First-principles data

TPSS predicts that ordered Hf₀.₅Zr₀.₅O₂ (I4̄m2) (remark: doubtful: it includes the strain energy of another functional's geometry) has an energy relative to the C2/m order with 25% unlike pairs of -1.064 meV/atom.